formula; case; functional; remark; ΔE_removal at the most favorable site found, with any ligands drawn from the surface [eV]
initially bare cubic TaN(100), after adsorbing 15.6 H per nm²; removal of one surface atom as Ta(g), 0.77 nm² cell; RPBE//r2SCAN+rVV10; "not checked against measurements; a rebuilt layer, which a real surface needn't reach; an upper bound; its electronic state is in doubt; r2SCAN+rVV10's magnetism here may be an artefact; the slab may be too thin; the starting surface has a lower form"; 8.80